DFT results

We ran r²SCAN+rVV10 on NbCl₅ adsorbed on a bare TiSi₂ (C54) (001) slab (molecular adsorption, coverage 0.64 nm⁻²) (remark: the thin slab distorts; the surface is metastable, as it has a lower form) and found that its shortest bond from adsorbate Nb to surface Ti is 3.14 Å, its shortest bond from adsorbate Cl to surface Ti is 2.37 Å, its shortest bond from adsorbate Nb to surface Si is 2.55 Å and its largest change in Nb-Cl bond length on adsorption is 0.386 Å.